DFT results

According to r2SCAN+rVV10, initially unpassivated silver (111) surface with oxygen adsorbed to an areal density of 4.6 atoms/nm² (0.86 nm² cell) (remark: a rebuilt layer, which a real surface needn't reach; from a provisional projection) has a pre-modification mean ICOHP of the Ag-Ag back bonds that survive, at surface Ag that becomes bonded to 1 added O of -0.62 eV and an average back-bond ICOHP to Ag after surface modification (unbroken bonds, surface Ag with 1 added O) of -0.59 eV.